DFT results

| Formula | System | Functional | Remark | Result |
|---|---|---|---|---|
| hydroxylated anatase TiO2(001) surface with a terminal OH density of 4.7 nm⁻² | reaction O-Ti(OiPr)3* → O-Ti(OH)(OiPr)2* + MeCH=CH2 (alkene elimination; following O-H* + Ti(OiPr)4 → O-Ti(OiPr)3* + iPrOH; the grafted Ti is bonded to one O and one OH of the surface), periodic surface cell, 1.28 nm² | transition-state theory on rev-vdW-DF2//r²SCAN+rVV10 | not checked against measurements; the forward barrier counts from a state in which a bond has already changed | log10 k (s⁻¹) for barrier crossing starting from an intermediate, 100 °C -8.1; log10 k (s⁻¹) for barrier crossing starting from an intermediate, 200 °C -3.6; log10 k (s⁻¹) for barrier crossing starting from an intermediate, 300 °C -0.6; log10 k (s⁻¹) for barrier crossing starting from an intermediate, 400 °C 1.5 |
| Si(111), with one OH on each top Si atom | ordered monolayer of the silanetriol C12H28O3Si (O-H* + R-Si(OH)3 → O-Si(OH)2R* + H2O, R = dodecyl), surface density 3.91 molecules per nm², 2 in each cell | BEEF-vdW on rev-vdW-DF2 geometries | not checked against measurements; the silanes aren't cross-linked | average reaction energy per adsorbate (uncoated surface and gas as reference, negative = favourable) -1.09 eV |